| Formula | Space group | System | Theory | Remark | Result |
|---|---|---|---|---|---|
| TiNb3Co7Cu intermetallic | Cm | neutral point defect v(Nb) (next to 9 Co, 3 Cu, 3 Nb and 1 Ti), 36-site supercell | DFT-LDA | - | DOS near EF (about ±0.4 eV) 1.338 states/eV per atom |
| V7Rh | Im-3m | Cu substituting for Rh, 1 in 4 | HSE12 | - | DOS near EF (about ±0.4 eV) 0.860 states/eV per atom |
| hafnium tantalum molybdenum silicide Hf2TaMoSi2 | Pmc21 | - | r2SCAN meta-GGA | - | DOS near EF (about ±0.4 eV) 0.265 states/eV per atom |
| D022 titanium trialuminide | - | - | rev-vdW-DF2 | - | DOS near EF (about ±0.4 eV) 0.460 states/eV per atom |
| Hf4InGa | P4/mcc | neutral Hf-on-Ga antisite, 24-atom cell | HSE06 hybrid DFT | - | DOS near EF (about ±0.4 eV) 0.554 states/eV per atom |
| ordered Ta0.5Nb0.5NiSi2 | P4mm | - | HSE06 hybrid DFT | - | DOS near EF (about ±0.4 eV) 0.253 states/eV per atom; spin polarization near the Fermi level -29.64 %; largest single-site spin moment (m_max) 0.541 μ_B |
| Ge13C | I-4m2 | point defect Ga(Ge) (site 4 of 7), sublattice concentration 1/26 | GFN1-xTB (tight binding) | - | DOS near EF (about ±0.4 eV) 0.152 states/eV per atom |
| CrPt6Au intermetallic | P4/mmm | point defect Ni(Au), sublattice concentration 1/4 | GGA-PBEsol | - | DOS near EF (about ±0.4 eV) 1.163 states/eV per atom; spin polarization near the Fermi level 26.12 %; total spin moment ms of the cell 8.852 μ_B; largest single-site spin moment (m_max) 2.210 μ_B |
| Ti | P6/mmm | Ga substituting for Ti (11-fold site), 1 in 36 | r2SCAN meta-GGA | - | DOS near EF (about ±0.4 eV) 1.035 states/eV per atom |
| barium magnesium germanide BaMg4Ge3 | P4/mmm | neutral point defect v(Ge) (8-fold site), 32-site supercell | r2SCAN meta-GGA | - | DOS near EF (about ±0.4 eV) 0.215 states/eV per atom |
| Hf2Zn2Ga | P4/mbm | - | GGA-PBEsol | - | DOS near EF (about ±0.4 eV) 0.466 states/eV per atom |
| AlB2-type MnB2 | P6/mmm | Zn substituting for Mn, 1 in 8 | HSE06 hybrid DFT | - | DOS near EF (about ±0.4 eV) 0.130 states/eV per atom; spin polarization near the Fermi level -20.24 %; total spin moment ms of the cell 4.394 μ_B; largest single-site spin moment (m_max) 3.813 μ_B |
| YZrCo2 intermetallic | P4/mmm | point defect W(Zr), sublattice concentration 1/8 | EV93 | - | DOS near EF (about ±0.4 eV) 0.605 states/eV per atom; spin polarization near the Fermi level 27.89 %; total spin moment ms of the cell 12.17 μ_B; largest single-site spin moment (m_max) 1.157 μ_B |
| FeAlSi | I4mm | neutral Fe vacancy, 27-atom cell | GGA-PBEsol | - | DOS near EF (about ±0.4 eV) 0.398 states/eV per atom; spin polarization near the Fermi level -0.17 %; total spin moment ms of the cell 6.626 μ_B; largest single-site spin moment (m_max) 1.061 μ_B |
| Co8Pt intermetallic | I4/mmm | - | HSE06 hybrid DFT | doubtful: the cells may be in different spin or electronic states, so their differences needn't come from the stated change | DOS near EF (about ±0.4 eV) 0.409 states/eV per atom; spin polarization near the Fermi level -58.97 %; largest single-site spin moment (m_max) 2.065 μ_B |
| strontium niobium titanium oxide Sr3NbTi2O9 | P-3m1 | neutral point defect v(O) (next to 2 Ti), 30-site supercell | GAM | - | DOS near EF (about ±0.4 eV) 0.345 states/eV per atom |
| TiCu2Al | Fm-3m | Ga substituting for Al, 1 in 8 | r²SCAN+SOC | - | DOS near EF (about ±0.4 eV) 0.421 states/eV per atom |
| vanadium sulfide V9S8 | P1 | - | r2SCAN meta-GGA | doubtful: the average over energy may be far from the value at the Fermi level itself, and can even change the other way | DOS near EF (about ±0.4 eV) 0.579 states/eV per atom |
| B2 TiRu | - | point defect Pb(Ru), doped with 25% lead | r²SCAN+rVV10+SOC | - | DOS near EF (about ±0.4 eV) 0.809 states/eV per atom |
| iron aluminum silicide FeAl6Si2 | P-62m | point defect Ga(Si), sublattice concentration 1/6 | r2SCAN meta-GGA | - | DOS near EF (about ±0.4 eV) 0.362 states/eV per atom |
| ScAgZn2 intermetallic | Fm-3m | point defect Hf(Sc), sublattice concentration 1/8 | SOGGA11 | - | DOS near EF (about ±0.4 eV) 0.416 states/eV per atom |
| Ti3Si | Pm-3n | - | HSE06 hybrid DFT | - | DOS near EF (about ±0.4 eV) 1.075 states/eV per atom |
| TaWV2C4 | P2/m | Mo substituting for W, 1 in 4 | r2SCAN meta-GGA | - | DOS near EF (about ±0.4 eV) 0.469 states/eV per atom |
| Ca2Ir3ZnGa4 intermetallic | P-4m2 | point defect Cd(Ga) (site 2 of 3), sublattice concentration 1/16 | vdW-DF | - | DOS near EF (about ±0.4 eV) 0.453 states/eV per atom |